Simulation summary

DFT (r2SCAN) gives Ir_Hf in tetragonal hafnia (remark: this charge state isn't settled) an Ir–O nearest-neighbour bond length for charge +7 of 1.82 Å, a displacement of Ir from the lattice site in charge state +7 of 0.34 Å, an Ir–O nearest-neighbour bond length for charge +6 of 1.88 Å, a displacement of Ir from the lattice site in charge state +6 of 0.32 Å, an Ir–O nearest-neighbour bond length for charge +2 of 1.91 Å and a displacement of Ir from the lattice site in charge state +2 of 0.50 Å.

DD-RSH-CAM predicts that Ir on Nb's site in ferroelectric LiNbO3 (space group R3c) has an Ir–O nearest-neighbour bond length for charge -3 of 2.02 Å and a displacement of Ir from the lattice site in charge state -3 of 0.18 Å.